First-principles data

r2SCAN+rVV10 predicts that the reaction O-H* + MoOCl4 → O-MoCl4(OH)* on hydroxylated rutile SnO2(110) (4.7 terminal and 4.7 bridging OH per nm²) (slab cell with a surface area of 1.29 nm²) (remark: other bonds change too; sensitive to the slab's thickness; the saddle may be that of another motion) has a Bader partial charge on the reacting H atom in the transition-state structure of 0.64 e and a Bader partial charge on the reacting Mo atom in the transition-state structure of 2.57 e.
r2SCAN+rVV10 gives the reaction N-H* + Hf(NMe2)4 → N-Hf(NMe2)3* + HNMe2 (Hf(NMe2)4 = tetrakis(dimethylamido)hafnium) at a full inhibitor layer of phenol (bound by phenol → C6H5O* + H*; 1.7 per nm²), less one molecule per cell, on non-crystalline Si3N4 with 4.3 surface NH2 and 4.3 surface NH per square nanometer (slab cell with a surface area of 1.16 nm²) (remark: one patch of a glass that a learned potential made; the slab has a lower form) a Bader partial charge on the reacting H atom in the transition-state structure of 0.48 e and a Bader partial charge on the reacting Hf atom in the transition-state structure of 2.47 e.
r2SCAN+rVV10 predicts that the reaction [C3H3N2]H* + Hf(NMe2)4 → [C3H3N2]Hf(NMe2)3* + HNMe2 (Hf(NMe2)4 = tetrakis(dimethylamido)hafnium) at a full inhibitor layer of imidazole (bound by imidazole + OH* → C3H3N2* + H2O; 3.3 per nm²), less one molecule per cell, on amorphous HfO2 with 6.7 OH per nm² (1.19 nm² cell) (remark: an unconfirmed saddle; one patch of a glass that a learned potential made; other bonds change too) has a Bader partial charge on the reacting H atom in the transition-state structure of 0.52 e and a Bader partial charge on the reacting Hf atom in the transition-state structure of 2.46 e.
r2SCAN+rVV10 predicts that the reaction O-H* + Si(OH)(OtBu)3 → O-Si(OH)(OtBu)2* + tBuOH (Si(OH)(OtBu)3 = tris(tert-butoxy)(hydroxy)silane) at a full inhibitor layer of (dimethylamino)trimethylsilane (bound by SiMe3(NMe2) + H* → SiC3H9* + C2H7N; 0.7 per nm²) on methylated a-SiO2 (SiOCH model) with 2.8 Si-CH3 and 1.4 OH per nm² (slab cell with a surface area of 1.45 nm²) (remark: one patch of a glass that a learned potential made; the slab may have a lower form) has a Bader partial charge on the reacting H atom in the transition-state structure of 0.66 e and a Bader partial charge on the reacting Si atom in the transition-state structure of 3.32 e.
r2SCAN+rVV10 gives the reaction O-H* + HfCl4 → O-HfCl3* + HCl at a full inhibitor layer of trimethoxy(propyl)silane (bound by Si(nPr)(OMe)3 + H* → SiC5H13O2* + CH4O; 2.0 per nm²) on amorphous WO3 slab with a surface OH density of 4.1 per nm², modeling the native oxide on tungsten (slab cell with a surface area of 1.46 nm²) (remark: an unconfirmed saddle; one patch of a glass that a learned potential made) a Bader partial charge on the reacting H atom in the transition-state structure of 0.59 e, a Bader partial charge on the reacting Hf atom in the transition-state structure of 2.52 e and a Bader partial charge on the reacting Cl atom in the transition-state structure of -0.67 e.
r2SCAN+rVV10 gives the reaction N-H* + HfCp(NMe2)3 → N-Hf(C5H5)(NMe2)2* + HNMe2 (HfCp(NMe2)3 = (cyclopentadienyl)tris(dimethylamido)hafnium) on NH/TiN(111) (1 ML, adsorbed at the next-layer N sites) (slab cell with a surface area of 0.93 nm²) (remark: crowded by its periodic images; the saddle covers only part of the step) a Bader partial charge on the reacting H atom in the transition-state structure of 0.46 e and a Bader partial charge on the reacting Hf atom in the transition-state structure of 2.42 e.